DFT results

According to DFT (LDA), high quartz (SiO2) ((10-10) biaxial strain, ε = +1%) has a calculated band gap Eg of 5.57 eV. In experiments on unstrained SiO2 (quartz, P3121), the band gap is 9.0 eV (approximate).